Ba2BiBr (space group C2/m); SevenNet-0 (machine-learned potential); V/N: 42.7 Å³ per atom